Calculated properties

With PBEsol ΔSCF on r2SCAN geometries, we obtain for a Hf atom (bonded to 1 H at 1.95 Å and 5 O at 2.04 to 2.17 Å; bonded to the added H; 3.0 Å into the orthorhombic Hf0.5Zr0.5O2 from the electrode's outer plane that the polarization points towards) at interstitial H (2.5 Å into the orthorhombic Hf0.5Zr0.5O2 from the electrode's outer plane that the polarization points towards) in a stack of orthorhombic Hf0.5Zr0.5O2 between TiN(111) electrodes with 5.6 more O per nm² (remark: atoms' shifts narrowly missed their lab check; one small model of the interface; the oxide has a head-to-head domain wall; a final state screened by an electron from the metal, up to 1 eV under the poorly screened one; the oxide's binding energies are probably too high) a Fermi-referenced Hf 4f binding energy of the solid minus the vacuum-referenced value for HfF4 gas of -8.56 eV.